Computed values

gas-phase dissociative ionization e⁻ + SeMe(NHtBu) → Se(NHtBu) + CH3⁺ + 2 e⁻ by PBE0-D3(BJ)//ωB97X-D3(BJ) (remark: not checked against measurements) → thermochemical threshold energy at 0 K 12.21 eV
the gas-phase dissociative electron attachment e⁻ + PdMe2(PMe3) → PdMe2⁻ + PMe3 by PBE0-D3(BJ)//ωB97X-D3(BJ) (remark: not checked against measurements) → thermochemical threshold energy at 0 K 0.66 eV